An O atom (bonded to 1 In and 2 Ga; 3.43 Å from the defect) at interstitial H (charge +1; as a hydroxyl; nearest metals In at 2.4 Å, Ga at 2.7 Å, In at 2.7 Å, In at 2.8 Å and In at 2.9 Å) in amorphous ternary oxide containing indium and gallium in a mole ratio of 3 to 1 was studied in LAK on r2SCAN geometries (remark: such values missed their lab check; a learned potential made the glass), where its NQCC C_Q for ¹⁷O equals 2.96 MHz. Within PBE0-D3(BJ)//ωB97X-D3(BJ), the gas-phase dissociative electron attachment e⁻ + HfF2(NMe2) → HfF2⁻ + NMe2 (remark: not checked against measurements) is found to have a thermodynamic threshold energy at 0 K of 3.11 eV. Within r2SCAN-D4//ωB97X-D3(BJ), the gas-phase dissociative electron attachment e⁻ + WF2Cl3 → WF2Cl2 + Cl⁻ (remark: not checked against measurements) is found to have a thermodynamic threshold energy at 0 K of 0.04 eV. Within HSE06 ΔSCF on r2SCAN geometries, an In atom (with a share of the trapped electrons; neighbours O at 2.17, 2.22, 2.24 and 2.52 Å; nearest metal Zn at 2.82 Å; 1.39 Å from the defect) at an O vacancy (charge 0; the missing O was bonded to 2 In and 2 Zn; nearest metals In at 1.4 Å, Zn at 2.1 Å, In at 2.7 Å, Zn at 3.2 Å and Zn at 3.3 Å) in amorphous ternary oxide containing indium and zinc in a mole ratio of 1 to 3 (remark: not checked against measurements; a learned potential made the glass; includes a lasting rearrangement of the glass) is found to have an In 3d XPS binding energy shift vs. the mean over In atoms in the defect-free film of -0.30 eV. Within ωB97M-V//ωB97X-D3(BJ), gaseous AlF3(CO) (name: carbonyltrifluoroaluminium) (remark: not checked against measurements) is found to have a vertical electron affinity of 0.11 eV, an adiabatic EA of 1.25 eV and an E(neutral) − E(anion) at the anion's equilibrium geometry of 2.49 eV. a (110) superlattice of perovskite SrTiO3 and BaTiO3 (1 and 3 cation planes in turn, stress-free, space group Pm, pseudocubic axes a ≤ b, single domain at 0 K and fixed strain) was studied in DFT-PBEsol (remark: the same calculation in r2SCAN+rVV10 missed its lab check; the cell is polar, so this may be a frozen ferroelectric's response; omits the quantum motion that keeps real SrTiO3 non-polar), where its out-of-plane εr between E = ±1 MV/cm equals 99.7, its field-induced out-of-plane polarization at 1 MV/cm equals 8.74 μC cm⁻² and its energy storage density at 1 MV/cm perpendicular to the layers equals 4.82 J/cm³. Within DFT-HSE06, the (V_{Sn}–H_{i}) defect complex in cassiterite (tin(IV) oxide) (charge -2, spin 1/2, about C1 symmetry, nucleus: Sn with 6 O at 2.05 to 2.08 Å, 4.0 Å from the atom with the most spin) (remark: the isotropic part lacks core polarization) is found to have a principal ¹¹⁹Sn hyperfine coupling constant of smallest magnitude of 18.2 MHz, an intermediate-magnitude principal value of the ¹¹⁹Sn hyperfine tensor of 19.1 MHz and a principal ¹¹⁹Sn hyperfine coupling constant of largest magnitude of 19.5 MHz. Within DD-r2SCAN, Cu_{Si} in elemental silicon-I (N↑ − N↓ equivalent to 1 μB at q = 0 and 0 μB at q = -1) (remark: the spin is unsure) is found to have an ε(-1/0) − Ev of 0.45 eV and an Ec − ε(-1/0) of 0.70 eV. Experiment gives Si (Fd-3m) a defect level above the valence band of 0.23 eV (for Cu, acceptor).